PBE run on Ga2AlNP2 in Imm2 finished: calculated VBM–CBM gap = 0.38 eV
revPBE run on TaWS4, atomically thin sheet finished: average DOS within approximately ±0.4 eV of the Fermi level = 0.404 states/eV per atom
PBEsol run on TiV3Co4Si4 in Pm finished: formation enthalpy = -0.72 eV/atom
PBEsol run on CsRbZrF6 in P3m1 finished: bulk modulus = 23 GPa